## CeIr2Ge2 [P4/nmm]
DFT-r2SCAN results
abs(m_spin) on Ce (SOC): 0.77 μB
net spin moment with SOC: 0.83 μB per formula unit

## C18H17IO3 [P2_1]
r2SCAN+rVV10 results
hole mass along the b-axis: 1.5 m_0
c-axis hole effective mass: 31 m_0

## CsUO2(SeO3)Cl [P21/c]
DFT-HSE06 results
computed Eg: 4.1 eV

## Cr(NH3)4ICl2 [C2/m]
r2SCAN+U+rVV10 results
absolute value of eQV_zz/h at the nitrogen nucleus: 2.36 MHz
highest N NQR frequency: 1.82 MHz
electric field gradient (EFG) Vzz at iodine nuclei: -9.30 ×10²¹ V/m²
quadrupole asymmetry parameter for iodine: 0.31
absolute value of eQV_zz/h at the iodine nucleus: 155 MHz
highest I NQR frequency: 45.6 MHz